Calculated properties

| formula | system | method | remark | electron affinity χ [eV] |
|---|---|---|---|---|
| Hf1 S1 Se5 Sn2 | 2D slab, uniaxial strain of +1% parallel to the shortest primitive vector, no Poisson relaxation | DFT-PBE | doubtful | 5.64 |
| Hf2 S4 Se2 Zr1 | 2D slab, uniaxial Δa/a_0 = +1.6%, with a the shortest lattice vector | DFT-PBEsol | - | 5.14 |
| Bi1 Cl3 | 2D slab | DFT (LDA) | - | 4.50 |
| Bi2 S3 | 2D slab | DFT-PBEsol | - | 4.46 |
| Sn2SSe | sheet | DFT-PBE | - | 3.29 |
| Cl2 In1 Se2 Y1 | 2D slab, lattice parameters set to YInTe2Cl2 values | HSE06@PBE | doubtful | 3.99 |
| Cl1 Cr1 O1 | 2D slab, isotropic in-plane strain of +1.6% | RPBE+U | - | 5.33 |
| Pb2SSe | sheet | SCAN | doubtful | 2.95 |
| Hf3 S5 Te1 | 2D slab | HSEsol | - | 4.82 |
| W2Se3S | sheet, -1% biaxial strain in its plane | DFT-PBE | - | 3.51 |
| S3 Se1 Zr2 | 2D slab | DFT-PBE | - | 5.27 |
| Pt1 S1 Se1 | 2D slab, isotropic in-plane strain of -0.8% | rev-vdW-DF2 | doubtful | 4.19 |
| Mo2 S5 Se3 W2 | 2D slab, in-plane uniaxial ε = +3.6%, ⊥ shortest lattice translation, other dimensions kept constant | DFT-PBEsol | doubtful | 3.86 |
| Cl1 I1 Tl2 | 2D slab, isotropic in-plane strain of +1.5% | DFT-PBE | doubtful | 2.85 |
| Mo1 Te2 | 2D slab | HSE03 | - | 3.57 |
| S3 Sb2 | 2D slab, isotropic in-plane strain of +2.25% | DFT-PBE | - | 4.43 |